Simulation summary

K$_2$TlInI$_4$ (space group P2/m, No. 10) by HSE06 hybrid DFT → calculated direct gap E$_g$,dir 3.343 eV
Sc$_2$ZrGaC (space group P4/mmm, No. 123), on the lattice of Sc2TiGaC by DFT-LDA → density of states within about 0.2 eV of the Fermi energy 0.388 states/eV per atom
NbTaSi2C4 (space group P3m1), -1.6% uniaxial strain along [11-20] by r2SCAN meta-GGA → lattice parameter a 3.215 angstrom, c-axis lattice parameter 11.02 angstrom, volumetric mass density 6.430 g/cm^3, average nearest-neighbor distance ⟨d$_{NN}$⟩ 1.951 angstrom, minimum first-shell distance around Nb 2.038 angstrom, maximum first-shell Nb–neighbour separation r$_{max}$ 2.210 angstrom
Ca$_2$Pt$_3$Cu (space group R$\bar{3}$m, No. 166) by PET-OMAD-S (machine-learned potential) → lowest optical phonon frequency at Γ (imaginary shown as negative) 70.73 cm^-1
Ag$_5$Zn (space group P$\bar{6}$m2, No. 187) by DFT (PBEsol) → incompressibility 115 GPa
ordered Sc$_{0.75}$In$_{0.25}$N (space group Pmmm, No. 47), -2.4% biaxial strain in the (010) plane by HSE06 hybrid DFT → calculated direct gap E$_g$,dir 1.836 eV
BaRh$_2$Sb$_2$ (space group I4/mmm, No. 139) by rVV10 → density of states within about 0.2 eV of the Fermi energy 0.859 states/eV per atom
SrMgTe$_2$ (space group R$\bar{3}$m, No. 166) by DFT-LDA → V/N 30.1 Å³ per atom
Ir$_7$Sn (space group Fm$\bar{3}$m, No. 225) by rVV10 → density of states within about 0.2 eV of the Fermi energy 0.894 states/eV per atom
In$_3$AlP$_3$Sb (space group R3m, No. 160) by DFT (PBEsol) → V/N 26.2 Å³ per atom
Ta$_4$NbW (space group Amm2, No. 38) by revTPSS (remark: doubtful: it includes the strain energy of another functional's geometry) → ΔE$_{mix}$ vs. Cmmm Nb$_5$W and Cmmm Ta$_5$W -4.217 meV/atom
Rh$_6$ZnGaSn$_4$ (space group P6/mmm, No. 191) by DFT (PBEsol) → incompressibility 150 GPa